Simulation summary

HSE06 run on La1 O6 Sr2 Ta1 (space group R-3), at the lattice parameters of Ba2LaTaO6 finished: computed band gap = 5.12 eV